With r2SCAN+rVV10, we obtain for orthorhombic BaCaCdAs2 (Cmc21, orthorhombic) an elastic stiffness C44 of 24.5 GPa, an elastic stiffness C55 of 30.8 GPa and an elastic stiffness C66 of 43.7 GPa.